LaTe [Pm-3m] was studied in DFT-PBE, where its calculated bandgap equals 0.00 eV. Measurements on LaTe (NaCl type, Fm-3m) find a band gap of 0 eV (a metal, no gap). Within r2SCAN+D4, rhombohedral POF₃ [R3m] is found to have a total magnetic moment per atom of 0.00 μB per atom. tetragonal TiMn₂O₄ [P4₃22] was studied in r2SCAN+U, where its mass density equals 4.51 g/cc and its formation energy with respect to competing phases equals 0 meV/atom. Experimentally, it has a density of 4.49 g/cm³ (α). Within DFT-r2SCAN, KGeON [Pca21] is found to have an atomic volume of 15.2 A^3/atom. hexagonal Co₃Mn₃B₂C [P-6] was studied in DFT-r2SCAN, where its mass density equals 7.49 g/cc, its cohesive energy of the solid equals 5.10 eV atom⁻¹ and its DOS(EF) equals 0.27 per eV per atom. monoclinic AgAsS₂ [Cc] was studied in DFT-r2SCAN, where its E_f equals -0.15 eV atom⁻¹. Within DFT-r2SCAN, orthorhombic NiCo₂YB₂ [Cmmm] (spin-unpolarized) is found to have a calculated bandgap of 0.00 eV. Within DFT-PBE, orthorhombic HfPbO₃ [Imma] is found to have an E_f of -2.50 eV atom⁻¹.